orthorhombic VCrCo$_2$Si$_2$ (Pmc2$_1$) was studied in r²SCAN, where its crystal density equals 6.36 g/cc, its decomposition energy ΔE$_d$ (compound minus competing phases) equals 13 meV/atom and its cohesive energy E$_c$ equals 4.94 eV atom⁻¹.
Within r²SCANh, orthorhombic LiSmO$_2$ (Pnma) is found to have a crystal density of 5.93 g/cc and a decomposition energy ΔE$_d$ (compound minus competing phases) of 19 meV/atom. In the lab, LiSmO2 (δ, P21/c) shows a density of 6.64 g/cm³ (powder, from unit cell).
monoclinic Mg$_7$Cd$_2$Fe$_{21}$O$_{39}$N (Cm) was studied in r²SCAN, where its crystal density equals 4.80 g/cc and its cohesive energy E$_c$ equals 5.08 eV atom⁻¹.
monoclinic Lu$_2$MoO$_5$ (C2/m) was studied in r²SCAN, where its crystal density equals 8.61 g/cc, its decomposition energy ΔE$_d$ (compound minus competing phases) equals 44 meV/atom and its cohesive energy E$_c$ equals 6.75 eV atom⁻¹.
Within r²SCAN+U, monoclinic ZnCr$_2$O$_2$(PO$_4$)$_2$ (P2$_1$/c) is found to have a crystal density of 3.99 g/cc and a decomposition energy ΔE$_d$ (compound minus competing phases) of 44 meV/atom.
Within r²SCAN, low-cristobalite gallium phosphate is found to have a crystal density of 3.27 g/cc, a decomposition energy ΔE$_d$ (compound minus competing phases) of 8 meV/atom and a cohesive energy E$_c$ of 5.24 eV atom⁻¹. When GaPO4 (C2221) is measured, the density is 3.26 g/cm³ (orthorhombic (pseudotetragonal), metastable modification, X-ray density).
trigonal MoMn$_3$Al$_2$C$_2$ (P3m1) was studied in r²SCAN, where its crystal density equals 5.96 g/cc, its decomposition energy ΔE$_d$ (compound minus competing phases) equals 37 meV/atom, its cohesive energy E$_c$ equals 4.90 eV atom⁻¹ and its DOS at E$_F$ equals 0.37 per eV per atom.
YGa3N4 (P63mc) was studied in r²SCAN, where its crystal density equals 5.69 g/cc, its decomposition energy ΔE$_d$ (compound minus competing phases) equals 149 meV/atom and its cohesive energy E$_c$ equals 4.80 eV atom⁻¹.
monoclinic FeCo$_3$BeB (C2) was studied in r²SCAN, where its crystal density equals 7.65 g/cc, its decomposition energy ΔE$_d$ (compound minus competing phases) equals 71 meV/atom, its cohesive energy E$_c$ equals 4.99 eV atom⁻¹ and its DOS at E$_F$ equals 0.47 per eV per atom.
rhombohedral La$_2$Si$_2$Sb (R-3m) was studied in r²SCAN, where its crystal density equals 5.65 g/cc, its cohesive energy E$_c$ equals 4.91 eV atom⁻¹ and its DOS at E$_F$ equals 0.421 per eV per atom.
Within r²SCAN, Mn2Fe3Ge3 (Cmcm) is found to have a crystal density of 7.74 g/cc, a decomposition energy ΔE$_d$ (compound minus competing phases) of 59 meV/atom, a cohesive energy E$_c$ of 4.08 eV atom⁻¹ and a DOS at E$_F$ of 0.43 per eV per atom.
Within r²SCAN+rVV10, orthorhombic CuNbO$_2$(CO$_3$) (Pccn) is found to have a crystal density of 4.50 g/cc, a decomposition energy ΔE$_d$ (compound minus competing phases) of 52 meV/atom and a cohesive energy E$_c$ of 5.97 eV atom⁻¹.
monoclinic Al$_2$RuO$_5$ (C2/c) was studied in r²SCAN+U, where its crystal density equals 5.12 g/cc and its decomposition energy ΔE$_d$ (compound minus competing phases) equals 48 meV/atom.
Within r²SCAN+rVV10, rhombohedral Mg$_3$Pd$_3$In$_3$Sb$_8$ (R3m) (nonmagnetic calculation) is found to have a crystal density of 6.29 g/cc, a cohesive energy E$_c$ of 3.25 eV atom⁻¹ and a DOS at E$_F$ of 0.277 per eV per atom.
triclinic Mo$_3$ReO$_{12}$ (P1) was studied in r²SCAN+U, where its crystal density equals 5.14 g/cc, its decomposition energy ΔE$_d$ (compound minus competing phases) equals 12 meV/atom and its DOS at E$_F$ equals 0.07 per eV per atom.
orthorhombic La$_2$V$_2$Ge$_3$ (Cmcm) was studied in r²SCAN, where its crystal density equals 6.52 g/cc, its decomposition energy ΔE$_d$ (compound minus competing phases) equals 116 meV/atom, its cohesive energy E$_c$ equals 4.72 eV atom⁻¹ and its DOS at E$_F$ equals 0.54 per eV per atom.
tetragonal Fe$_2$Pd$_3$CuAl$_6$ (P4/mmm) was studied in r²SCAN, where its crystal density equals 6.78 g/cc, its decomposition energy ΔE$_d$ (compound minus competing phases) equals 26 meV/atom, its cohesive energy E$_c$ equals 4.49 eV atom⁻¹ and its DOS at E$_F$ equals 0.35 per eV per atom.
Co6GaGe (P-6m2) was studied in r²SCAN, where its crystal density equals 9.03 g/cc, its decomposition energy ΔE$_d$ (compound minus competing phases) equals 95 meV/atom, its cohesive energy E$_c$ equals 4.36 eV atom⁻¹ and its DOS at E$_F$ equals 0.73 per eV per atom.
Within r²SCAN, LaMg3N3 (C2/m) is found to have a crystal density of 4.29 g/cc, a decomposition energy ΔE$_d$ (compound minus competing phases) of 36 meV/atom and a cohesive energy E$_c$ of 4.41 eV atom⁻¹.
Within r²SCAN, tetragonal Cr$_2$GaGe (I4/mcm) is found to have a crystal density of 6.69 g/cc, a decomposition energy ΔE$_d$ (compound minus competing phases) of 128 meV/atom, a cohesive energy E$_c$ of 3.37 eV atom⁻¹ and a DOS at E$_F$ of 0.46 per eV per atom.
Within r²SCAN, tetragonal Ti$_2$Pt$_3$Ag (P4/mmm) is found to have a crystal density of 13.79 g/cc, a decomposition energy ΔE$_d$ (compound minus competing phases) of 109 meV/atom, a cohesive energy E$_c$ of 5.62 eV atom⁻¹ and a DOS at E$_F$ of 0.62 per eV per atom.
Within r²SCAN+rVV10, hexagonal RhInSb$_2$ (P6$_3$/mmc) is found to have a crystal density of 8.08 g/cc, a decomposition energy ΔE$_d$ (compound minus competing phases) of 255 meV/atom, a cohesive energy E$_c$ of 3.68 eV atom⁻¹ and a DOS at E$_F$ of 0.43 per eV per atom.
Within r²SCAN+rVV10, triclinic YPSe$_3$ (P-1) is found to have a crystal density of 4.63 g/cc, a decomposition energy ΔE$_d$ (compound minus competing phases) of 102 meV/atom and a cohesive energy E$_c$ of 4.25 eV atom⁻¹.
Within r²SCAN+rVV10, tetragonal Sb$_3$Te$_5$ (I4/mmm) is found to have a crystal density of 6.66 g/cc, a decomposition energy ΔE$_d$ (compound minus competing phases) of 131 meV/atom, a cohesive energy E$_c$ of 2.60 eV atom⁻¹ and a DOS at E$_F$ of 0.38 per eV per atom.
Within r²SCAN, tetragonal NbRh$_4$Si$_2$ (P4$_2$/mnm) is found to have a crystal density of 9.18 g/cc, a decomposition energy ΔE$_d$ (compound minus competing phases) of 246 meV/atom, a cohesive energy E$_c$ of 5.93 eV atom⁻¹ and a DOS at E$_F$ of 0.65 per eV per atom.
Within r²SCAN+rVV10, Sr3Y2Sb4 (Pmc21) is found to have a crystal density of 5.03 g/cc, a decomposition energy ΔE$_d$ (compound minus competing phases) of 40 meV/atom, a cohesive energy E$_c$ of 4.14 eV atom⁻¹ and a DOS at E$_F$ of 0.06 per eV per atom.
rhombohedral ScIrTe$_3$ (R-3) was studied in r²SCAN+rVV10, where its crystal density equals 7.98 g/cc, its cohesive energy E$_c$ equals 4.61 eV atom⁻¹ and its DOS at E$_F$ equals 0.097 per eV per atom.
Within r²SCAN+rVV10, triclinic TaNb$_2$Se$_5$ (P1) is found to have a crystal density of 7.70 g/cc, a decomposition energy ΔE$_d$ (compound minus competing phases) of 15 meV/atom, a cohesive energy E$_c$ of 5.42 eV atom⁻¹ and a DOS at E$_F$ of 0.12 per eV per atom.
LiBeTiF7 (R3) was studied in r²SCAN+U, where its crystal density equals 2.15 g/cc.
hexagonal Th$_2$VMn$_3$ (P6$_3$/mmc) was studied in r²SCAN+rVV10, where its crystal density equals 9.45 g/cc, its cohesive energy E$_c$ equals 4.68 eV atom⁻¹ and its DOS at E$_F$ equals 0.786 per eV per atom.
Within r²SCAN+rVV10, triclinic Al$_2$W$_2$O$_9$ (P-1) (nonmagnetic calculation) is found to have a crystal density of 6.24 g/cc and a cohesive energy E$_c$ of 6.42 eV atom⁻¹.
rhombohedral TiRuS$_3$ (R3c) was studied in r²SCAN+rVV10, where its crystal density equals 4.90 g/cc, its decomposition energy ΔE$_d$ (compound minus competing phases) equals 50 meV/atom and its cohesive energy E$_c$ equals 5.29 eV atom⁻¹.